Calculated properties

Crystal & Space group & Method & Remark & Formation energy [eV per atom] \\
\hline
MgZn2S2Se & P3m1, #156 & PET-OMAD-S+D3(BJ) (machine-learned potential) & - & -0.98 \\
Cs2SrV4O12 & P4/mmm, #123 & TPSS & - & -2.46 \\
NaLiO2 & P3m1, #156 & DFT (r2SCAN) & - & -1.28 \\
SrGeCO & P3m1, #156 & DFT-PBE & doubtful: it includes the strain energy of another functional's geometry & 0.07 \\
NbBGe2 & R3m, #160 & DFT-PBEsol & - & 0.11 \\
K4LiAlF8 & C2/m, #12 & DFT (LDA) & doubtful: it includes the strain energy of another functional's geometry & -3.28 \\
Ti3Co3GeSi2 & P-62m, #189 & DFT (r2SCAN) & - & -0.67 \\
GeSb2Se4 & I-4m2, #119 & DFT (LDA) & - & -0.12 \\